Compound & Symmetry & Theory & Calculated smallest direct gap [eV] \\
\hline
Mo$_{2}$W$_{2}$S$_{3}$Se$_{5}$ & Pm & HSE & 1.645 \\
ZrHfSrBaO$_{6}$ & F$\bar{4}$3m & GGA-PBE & 3.455 \\